Computed values

C8H16Cl2O2Pt (C2/c) was studied in r2SCAN+rVV10 shifted to the HSE06 gap, where its energy at which direct absorption first reaches 1 per micrometre equals 4.38 eV, its calculated optical absorption onset relative to Eg equals 0.04 eV, its energy at which direct absorption first reaches 10 per micrometre equals 4.62 eV, its direct-transition absorption coefficient α(589 nm) equals 0.00 per μm and its ideal solar conversion efficiency of a 0.5 micron thick PV cell without phonon-assisted absorption equals 0.0 %.